DFT results

At the DFT-HSE06 level, a carbon self-interstitial next to a vanadium-for-silicon substitution in 4H-SiC (4H polytype, charge 0, spin 1/2, on the quasi-cubic site of Si, about Cs symmetry, nucleus: Si with 4 C at 1.86 to 1.90 Å, 2.96 Å from the atom with the most spin, mean of 2 alike) shows a spin density integrated over the atom's Voronoi cell of 0.010 electrons, a local s-channel spin population (PAW-sphere projection) of 0.003 electrons, an atomic p spin population ρp (PAW sphere) of 0.005 electrons and a d-projected spin magnetization within the atom's PAW sphere of 0.001 electrons. At the PBEsol on HSE06 geometries level, Ga on Si's site next to interstitial Co in diamond cubic Si (Fd-3m) (charge 0, spin 1, about C3v symmetry, nucleus: Ga with 4 Si at 2.35 to 2.45 Å and 1 Co at 2.43 Å, part of the defect, 2.43 Å from the atom with the most spin) shows a spin density integrated over the atom's Voronoi cell of 0.100 electrons. At the DD-PBE0 on HSE06 geometries level, the (Sn_Hf + Nb_Hf) complex in monoclinic HfO2 (charge 0, spin 1/2, about C1 symmetry, nucleus: Hf with 7 O at 2.05 to 2.26 Å, 4.04 Å from the atom with the most spin) shows a spin density integrated over the atom's Voronoi cell of 0.004 electrons. According to DFT-HSE06, O on As's site next to Si on Ga's site in zinc-blende GaAs (F-43m) (charge +1, spin 1/2, about C1 symmetry, nucleus: Ga with 3 As at 2.45 to 2.48 Å, with the most spin) (remark: this charge is never the stable one) has a spin density integrated over the atom's Voronoi cell of 0.403 electrons, a local s-channel spin population (PAW-sphere projection) of 0.110 electrons, an atomic p spin population ρp (PAW sphere) of 0.188 electrons and a d-projected spin magnetization within the atom's PAW sphere of -0.001 electrons.